DFT results

DD-RSH-CAM gives a fluorine-on-sulfur substitution (F_S) in 2H-molybdenum(IV) sulfide in P63/mmc (remark: The perfect crystal gains by a distortion that a defect or a carrier set off in another calculation, so it is probably unstable at 0 K, and these numbers are for the undistorted form) a (0/1+) CTL above the VBM of 0.48 eV, a (0/1+) CTL below the CBM of 0.91 eV, a (1-/0) CTL above the VBM of 1.38 eV and a (1-/0) CTL below the CBM of 0.01 eV.

DFT (r2SCAN) gives Y on Ge's site next to interstitial H in α-quartz GeO2 in P3121 a (0/1+) CTL above the VBM of 0.44 eV.

DFT (r2SCAN) gives the (100) surface of sørensenite (Na4Be2SnSi6O18·2H2O) (top layer a half-occupied layer of Be, then 2 O, from the bulk band edges) an ionization energy of 7.21 eV.

hybrid DFT (HSE06) predicts that the (010) surface of Sn3GeO8 in Immm (top layer 2 O, then Sn3GeO4, from the bulk band edges) has an EA of 6.29 eV.

hybrid DFT (HSE06) predicts that a random alloy of Al0.108Ga0.892P in F-43m has a calculated E_gap of 2.28 eV.

hybrid DFT (HSE06) gives an interstitial tantalum atom (Ta_i) in alpha-trisilicon tetranitride a (2+/3+) CTL above the VBM of 1.99 eV, a (2+/3+) CTL below the CBM of 4.14 eV, a (1+/2+) CTL above the VBM of 2.71 eV, a (1+/2+) CTL below the CBM of 3.43 eV, a (1-/1+) CTL above the VBM of 4.67 eV and a (1-/1+) CTL below the CBM of 1.46 eV.

DFT (r2SCAN) gives a neutral tungsten vacancy (V_W) in W2FeB2 in P4/mbm (μ_W at the W-rich limit) an unrelaxed defect formation energy of 2.69 eV and a variation of the total magnetic moment of 0.0 μB.

DFT (r2SCAN) gives the (010) surface of magnesium silicon diphosphide in Pna21 (top layer P, then MgSi) an energy separation of unfilled surface states below the conduction-band bottom of 0.59 eV and a mean tensile surface stress (τ_11 + τ_22)/2 of 0.5 N/m.

DD-RSH-CAM predicts that F on O's site in Au2O(SeO3)2 in Pba2 (site 2a at 0 0 0.69) (remark: further charges may be stable) has a (0/1+) CTL above the VBM of 2.21 eV, a (0/1+) CTL below the CBM of 1.94 eV, a (1-/0) CTL above the VBM of 3.06 eV and a (1-/0) CTL below the CBM of 1.10 eV.

DFT (r2SCAN) predicts that the (011) surface of MgZr3PdPt2Al2 in Amm2 (top layer ZrAl, then Pd) has a work function φ of 4.30 eV.

r2SCAN+rVV10 gives the (110) surface of C12H8Cl2CoN4S2 in P-1 (top layer a half-occupied layer of H, then H) a mean tensile surface stress (τ_11 + τ_22)/2 of 0.0 N/m.

DFT (r2SCAN) predicts that a random alloy of Ba3V1.8Nb0.2O8 in R-3m has a ΔH_f of -3.15 eV per atom.

DFT (r2SCAN) gives BiMg2MnO6 in R3 an average volume per atom of 11.0 Å³/atom.

r2SCAN+U predicts that La4Ni3O10 in Cmce has a ΔH_f of -2.72 eV per atom.

r2SCAN+rVV10 gives the (110) surface of AgCd2GaTe4 in I-42m (top layer Te, then 2 Cd and, on the other side, top layer AgGaTe2, then Te) a mean surface energy γ of 0.39 J/m2 and a mean tensile surface stress averaged over in-plane directions of 0.5 N/m.

DFT (r2SCAN) gives the (001) surface of La2NiRuO6 in P21/c (top layer 2 O, then NiRu and, on the other side, top layer La2O2, then 2 O) a mean surface energy γ of 1.52 J/m2 and a mean tensile surface stress averaged over in-plane directions of 1.5 N/m.

r2SCAN with HSE06 band edges predicts that a magnesium-on-aluminum substitution (Mg_Al) in ScAl3C3 in P63/mmc (4f (1/3, 2/3, z) with z = 0.63, growth limit where the defect's ΔH_f is lowest) has a formation energy with the Fermi level at midgap of 0.67 eV.

DFT (r2SCAN) predicts that a tantalum–lanthanum defect pair (Ta_Hf–La_Zr) in hafnium zirconate in Pc (ordered alloy) (remark: the host may rearrange around La_Zr–Ta_Hf(+2)) has a (1+/2+) CTL above the VBM of -0.18 eV.

DFT (r2SCAN) gives Al on Zr's site next to N on O's site in monoclinic ZrO2 in P21/c an E(d = 3.88 Å) − E(nearest pair) for q = -2 (lowest found) of -0.21 eV, an E(d = 4.05 Å) − E(nearest pair) for q = -2 (lowest found) of -0.09 eV, an E(d = 4.27 Å) − E(nearest pair) for q = -2 (lowest found) of -0.24 eV, an E(d = 4.4 Å) − E(nearest pair) for q = -2 (lowest found) of -0.22 eV, an E(d = 4.47 Å) − E(nearest pair) for q = -2 (lowest found) of -0.10 eV and an E(d = 4.52 Å) − E(nearest pair) for q = -2 (lowest found) of -0.21 eV.

DD-RSH-CAM predicts that antisite calcium on the molybdenum sublattice (Ca_Mo) in scheelite-type calcium molybdenum oxide in I41/a has a (3+/4+) CTL above the VBM of 1.39 eV, a (3+/4+) CTL below the CBM of 5.41 eV, a (2+/3+) CTL above the VBM of 2.32 eV, a (2+/3+) CTL below the CBM of 4.49 eV, a (1+/2+) CTL above the VBM of 3.06 eV and a (1+/2+) CTL below the CBM of 3.75 eV.

DFT (r2SCAN) predicts that the (013) surface of MnAlGe in Pnma (ending in MnAlGe over MnAlGe) has a surface energy of 0.91 J/m2.

hybrid DFT (HSE06) gives Si on Al's site next to Si on Al's site in θ-Al2O3 in C2/m a net spin moment at charge +2 of 0 μB, a net spin moment at charge 0 of 0 μB and a net spin moment at charge -2 of 0 μB.

DFT (r2SCAN) predicts that the (110) surface of LaPtSi2 in Cmcm (ending in La over Si) has a surface energy of 1.33 J/m2.

hybrid DFT (HSE06) predicts that a silicon–boron defect pair (Si_Hf–B_Si) in hafnium(IV) silicate in I41/amd (remark: the host may rearrange around B_Si–Si_Hf(+2); shallow levels aren't counted) has a highest thermodynamically stable charge state of 2 e.